crystal & case & experiment & functional & conduction-band effective mass [m0] \\
\hline
36H-CSi & +1.5% [0001] uniaxial strain & unstrained CSi (α, wurtzite, P63mc): electron mass 0.6 m_e & HSE06 & 0.51 \\